Computed values

r2SCAN run on AcGaF6 (#166) finished: single-crystal elastic constant C11 = 175 GPa, single-crystal elastic constant C12 = 83.0 GPa, single-crystal elastic constant C13 = 64.3 GPa, single-crystal elastic constant C33 = 229 GPa, single-crystal elastic constant C44 = 33.9 GPa, single-crystal elastic constant C14 = -2.8 GPa
r2SCAN+rVV10 run on RbSmTe2 (#166) finished: single-crystal elastic constant C11 = 58.4 GPa, single-crystal elastic constant C12 = 15.8 GPa, single-crystal elastic constant C13 = 20.1 GPa, single-crystal elastic constant C33 = 49.9 GPa, single-crystal elastic constant C44 = 22.1 GPa, single-crystal elastic constant C14 = 9.8 GPa